Calculated properties

According to PET-OMat-S (machine-learned potential), Hg2Mg4S5Se in No. 156 has a bulk elastic modulus of 51 GPa.

According to HSE06+BSE, beta-TaNO has a refractive index at 589 nm including excitonic effects of 2.941.

According to r2SCAN meta-GGA, Bi2Ba2O7 in No. 12 (-3.6% biaxial strain parallel to (010)) (remark: doubtful) has a harmonic average of the effective mass of holes over crystal directions of 1.955 mₑ.

At the r2SCAN0 level, Ba4SbAsBr2 in I-4m2 shows a calculated minimum direct band gap of 2.078 eV.

According to PET-MAD-S 1.6 (machine-learned potential), ZrTi2W in P4/mmm has a bulk elastic modulus of 109 GPa.

At the HSE06+D3(BJ) level, C2HCl5 in No. 62 (uniaxially strained by +0.8% along [001]) shows a calculated band gap of 6.07 eV.

At the TM level, ZnCd6MgS8 in No. 111 (at p = 4 GPa) shows a harmonic average of the effective mass of holes over crystal directions of 0.409 mₑ.

At the SCAN+rVV10 level, Fe2Te in C2/m shows an electronic DOS in a window of about ±0.4 eV centered on the Fermi energy of 0.655 states/eV per atom, a spin polarization near E_F of -26.41 % and a maximum atom-resolved spin moment of 2.711 μ_B.